DFT results

compound & symmetry & case & method & result \\
\hline
CrB-type TaB & - & +3% shear strain between [100] and [010] & HSE06 & wavenumber of the lowest-lying optical phonon at the Brillouin zone centre (negative if imaginary) 165.5 cm⁻¹ \\
Ba₂Zn₂OSe₂F₂ & I4/mmm & - & r2SCAN+D4 & static k value 22.2 \\
Ni₂PdSe₄ & Cmmm & - & r2SCAN-L & DOS within ~0.4 eV of EF 0.659 states/eV per atom \\
CaAg3Si2 & Cmmm & - & HSE06 & computed electronic band gap 0.00 eV \\
Cr3Ge & Pm-3n & - & PBEsol & volume per atom 11.6 Å3/atom \\
CdIn₂SiN₄ & I-42m & - & PET-OMat-S (machine-learned potential) & Voigt–Reuss–Hill shear modulus 65.12 GPa; isotropic Young's modulus in the Voigt–Reuss–Hill (VRH) scheme 168.8 GPa; C11 205.5 GPa; C12 104.3 GPa; C13 114.7 GPa; C33 168.0 GPa \\
Li7TaO6 & R3 & - & GW (G0W0 from PBE) & computed electronic band gap 6.67 eV \\
Rb₂MgZn₂Se₄ & C2/m & - & r2SCAN+D4 & me* 0.22 m_0 \\